compound	space group	case	functional	heat of formation [eV per atom]
Ruddlesden-Popper Sr$_{3}$Mo$_{2}$O$_{7}$	I4/mmm, no. 139	treated as non-magnetic	r2SCAN+rVV10	-2.74
V$_{4}$Mn	I4/m, no. 87	-	DFT-r2SCAN	-0.07